Formula, Space group, Case, Functional, Remark, Result
lanthanum tantalum vanadium oxide LaTa₂VO₉, Pna2₁, "(1 0 0) face, on: anion", r²SCAN, -, H adsorption energy at an anion site -1.37 eV
scandium titanium oxide ScTi₁₅O₃₂, Amm2, -, r2SCAN+U, the magnetic order is undecided, net spin moment 0.02 μB/atom
Sr₃In₂Ge₃O₁₂, Ia3̄d, -, "r2SCAN+U, scaled to measurement", -, photoluminescence (PL) emission energy of divalent manganese from r2SCAN with a Hubbard U correction 2.18 eV
titanium lead oxide Ti₂PbO, P6₃/mmc, -, r²SCAN, -, D_calc 8.65 g/cc; ΔE vs. competing phases 209 meV atom⁻¹; cohesive energy (E_coh) 5.04 eV/atom; N(EF) 0.52 per eV per atom
Zr6CuAu2, P-62m, -, r²SCAN, -, volume per atom 20.5 A^3/atom
calcium indium oxide Ca₆In₂O, Fm3̄m, -, r²SCAN, the magnetic order is undecided, net spin moment 0.20 μB/atom
K3Pd8Hg, R3m, (01-12) surface, r²SCAN, -, surface energy per unit area 0.87 J m-2
calcium magnesium telluride CaMgTe₂, I4̄2d, -, HSE06, -, volume per atom 38.8 A^3/atom
silver tin phosphide Ag₃Sn₅P₆, I4̄2m, -, r²SCAN, -, net spin moment 0.00 μB/atom
Mo8N5, P-4m2, -, r²SCAN, the magnetic order is undecided, maximum magnetic moment on an individual atom 0.18 μ_B; Js 0.00 T; Fermi-level spin polarization magnitude 0.00 %; energy change from FM to the most stable non-FM ordering -3 meV per magnetic atom
potassium bismuth niobium oxide K₂BiNbO₆, Pmc2₁, -, HSE06, -, calculated lowest direct bandgap 0.91 eV; bandgap calculated with spin–orbit coupling (SOC) 0.94 eV
Zr₈RuRh₃Cu₄Sn₈, P4̄, -, r²SCAN, -, B0 125 GPa
GaZr4C2S4, P2/m, -, r²SCAN, -, net spin moment 0.00 μB/atom
Be3B2O3N2, R3m, -, HSE06, -, calculated bandgap 6.87 eV
Hf3MnCu3Be2, P-62m, -, PBEsol, -, maximum magnetic moment on an individual atom 2.49 μ_B; Js 0.00 T; Fermi-level spin polarization magnitude 0.00 %; energy change from FM to the most stable non-FM ordering -6 meV per magnetic atom
osmium ditelluride (OsTe₂), Pa3̄, -, r2SCAN+rVV10, -, D_calc 11.17 g/cc; ΔE vs. competing phases 6 meV atom⁻¹; cohesive energy (E_coh) 4.62 eV/atom
potassium bismuth vanadium oxide K₃Bi₂V₃O₁₂, C2/c, (0 1 0) face, r²SCAN, -, surface energy per unit area 0.39 J m-2
K2SrTaO4F, Pnma, -, r²SCAN, -, calculated bandgap 4.65 eV
GdAg₁₂Cd₅AlSn₅Te₁₂Se₁₂, C2, -, r2SCAN+rVV10, -, volume per atom 29.6 A^3/atom
Na₁₁CuSi₁₂O₁₂N₁₂, P1, -, r2SCAN+rVV10, -, shear modulus 67 GPa; E 167 GPa
Na12Ag3GaCl16, Im-3m, -, HSE06, -, calculated bandgap 3.54 eV
cesium rhodium oxide CsRh₃O₆, P4₁, -, r²SCAN, -, volume per atom 15.2 A^3/atom
hafnium palladium telluride Hf₃Pd₂Te, I4/mmm, (0 0 1) face, r²SCAN, "on (001), next to Hf", dissociative adsorption barrier of gas-phase H₂S (r2SCAN) 1.12 eV; H₂S dissociation barrier relative to the adsorbed molecule at the r2SCAN level 1.21 eV; DFT-r2SCAN transition-state energy for bond cleavage in H₂S 1.12 eV
zirconium titanium nitride Zr₅TiN₄, Cm, -, r²SCAN, -, volume per atom 14.1 A^3/atom
rubidium gallium hydride RbGaH₃, P2₁/c, neutral gallium vacancy, r2SCANh, -, change in net magnetic moment per vacancy 1 μ_B
Y-Zr-Nb-Sn compound Y₆Zr₃NbSn₆, P312, -, r²SCAN, the magnetic order is undecided, net spin moment 0.00 μB/atom
BC7, P63/mmc, -, r2SCAN+D4, -, net spin moment 0.00 μB/atom
In-Sn-Bi compound InSn₃Bi, P2₁/m, -, r2SCAN+rVV10, -, volume per atom 28.8 A^3/atom
Tb2Se3, Fddd, -, r²SCAN, 4f moments left out, net spin moment 0.00 μB/atom
Pt-Cu-Ga compound Pt₆CuGa, Fm3̄m, -, r²SCAN, -, net spin moment 0.00 μB/atom
GeSi₇, P6₃mc, -, HSE06, -, volume per atom 20.4 A^3/atom
Ag14Te, P4/nmm, -, r2SCAN+rVV10, -, volume per atom 17.8 A^3/atom